Calculated properties

formula, space group, functional, result
W3In2O12, Pbcn, hybrid DFT (HSE06), calculated minimum direct band gap 6.25 eV; theoretical density 4.98 g/cm^3; decomposition energy (negative if stable) -36 meV per atom
Zn3CuPd, Pnma, DFT (r2SCAN), theoretical density 9.09 g/cm^3; decomposition energy (negative if stable) 15 meV per atom; cohesive energy 2.78 eV/atom; total density of states (TDOS) at EF 0.26 per eV per atom